{"formula": "Sr2CuGa", "sg": "R3m", "xc": "r2SCAN meta-GGA", "volumetric mass density [g/cm³]": 3.81, "signed distance to the hull of all other phases (positive above) [meV per atom]": 17, "cohesive energy [eV per atom]": 2.86, "N(E_F) [per eV per atom]": 0.71}
{"formula": "CsLuCdSe3", "sg": "Cmcm", "xc": "r2SCAN+rVV10", "net magnetic moment μ [μ_B/atom]": 0.00}
{"formula": "Na2SnSe3", "sg": "Cmc2_1", "xc": "r2SCAN+rVV10", "signed distance to the hull of all other phases (positive above) [meV per atom]": 57}
{"formula": "Li5Ir2AlSi2", "sg": "R3m", "xc": "r2SCAN meta-GGA", "volumetric mass density [g/cm³]": 6.25, "signed distance to the hull of all other phases (positive above) [meV per atom]": 8, "cohesive energy [eV per atom]": 4.04, "N(E_F) [per eV per atom]": 0.15}
{"formula": "Na3TlF6", "sg": "R3", "xc": "HSE06, on the structure from r2SCAN, of the electrons alone, at long wavelengths", "HSE06 refractive index": 1.417, "birefringence Δn calculated with HSE06": 0.008}
{"formula": "K2NbSbO6", "sg": "Fm-3m", "xc": "DFT (PBEsol)", "ion-clamped dielectric constant": 4.91, "lowest optical phonon frequency ω_opt(Γ) [cm-1]": 139, "wavenumber of the highest vibrational mode at the Brillouin zone center with TO–LO splitting [cm-1]": 845, "average frequency of the IR-active modes [cm-1]": 262}
{"formula": "SrAl4", "sg": "I4/mmm", "case": "compare: elements", "xc": "DFT-LDA", "V_0 (LDA) [Å³/atom]": 21.16, "formation energy in the local density approximation [eV per atom]": -0.246}
{"formula": "InThSe", "sg": "P4/nmm", "xc": "r2SCAN meta-GGA", "net magnetic moment μ [μ_B/atom]": 0.00}
{"formula": "NaLiS", "sg": "P4/nmm", "xc": "HSE06+D3", "formation energy [eV per atom]": -1.46}
{"formula": "Rb2SeCl6", "sg": "Fm-3m", "xc": "the Bethe-Salpeter equation (on r2SCAN's bands)", "first bright exciton's total oscillator strength [per nm³]": 1.95, "exciton singlet–triplet splitting [meV]": 996.1, "f_osc (first bright exciton, optimal polarization) [per nm³]": 2.0, "BSE binding energy of the lowest singlet exciton [eV]": 0.831, "energy spacing from the lowest singlet (S_1) to the first bright excitonic state [meV]": 100}
{"formula": "CoNiBe2", "sg": "P4/mmm", "xc": "r2SCAN meta-GGA", "volumetric mass density [g/cm³]": 6.58, "cohesive energy [eV per atom]": 4.59, "N(E_F) [per eV per atom]": 0.42}
{"formula": "CaY2H4O2", "sg": "Imm2", "xc": "r2SCAN meta-GGA", "formation energy [eV per atom]": -1.87}
{"formula": "NaSbTe2", "sg": "Fdd2", "xc": "r2SCAN meta-GGA", "electronic contribution to the dielectric constant from r2SCAN": 12.50}
{"formula": "Au3Tl3As2", "sg": "R-3m", "xc": "r2SCAN+rVV10", "formation energy [eV per atom]": -0.03}
{"formula": "SrAu5", "sg": "P6/mmm", "xc": "r2SCAN+rVV10", "volumetric mass density [g/cm³]": 14.18, "signed distance to the hull of all other phases (positive above) [meV per atom]": -36, "cohesive energy [eV per atom]": 3.96, "N(E_F) [per eV per atom]": 0.33}
{"formula": "CaNd3ON3", "sg": "P4/mmm", "xc": "DFT (PBE)", "remark": "4f moments left out", "net magnetic moment μ [μ_B/atom]": 0.00}
{"formula": "Mg2Ti3C2O3", "sg": "R-3m", "xc": "DFT (PBEsol)", "volume per atom [Å³/atom]": 9.7}
{"formula": "Ge2As2Se3S2", "sg": "P-3m1", "xc": "r2SCAN+rVV10", "lowest optical phonon frequency ω_opt(Γ) [cm-1]": -110, "wavenumber of the highest vibrational mode at the Brillouin zone center with TO–LO splitting [cm-1]": 285}
{"formula": "Sc3GaN4", "sg": "Pm-3m", "xc": "r2SCAN+rVV10", "volumetric mass density [g/cm³]": 4.95, "signed distance to the hull of all other phases (positive above) [meV per atom]": 178, "cohesive energy [eV per atom]": 6.05}
{"formula": "CsSbO2", "sg": "P21/m", "xc": "HSE06+D3", "net magnetic moment μ [μ_B/atom]": 0.00}
{"formula": "Sr2ZnWN4", "sg": "I-4", "case": "wavelength: 1064", "xc": "at 1064 nm, r2SCAN carried to HSE06's gap by Miller's rule", "effective nonlinear optical coefficient at 1064 nm maximized over phase-matching directions [pm/V]": 13.23, "phase-matched figure of merit d_eff²/n³ at 1064 nm [pm²/V²]": 13.875, "d_powder(1064 nm) [pm/V]": 12.08, "largest nonlinear optical coefficient d at 1064 nm with all waves polarised in the same direction [pm/V]": 16.50}
{"formula": "MgHfIr2", "sg": "P4/mmm", "xc": "r2SCAN meta-GGA", "net magnetic moment μ [μ_B/atom]": 0.00}
{"formula": "ScOF", "sg": "Pmn21", "xc": "r2SCAN meta-GGA", "volumetric mass density [g/cm³]": 3.52, "signed distance to the hull of all other phases (positive above) [meV per atom]": 67, "cohesive energy [eV per atom]": 6.59}
{"formula": "beta-CdP2", "sg": "P43212", "xc": "r2SCAN meta-GGA", "static ε_r": 10.7}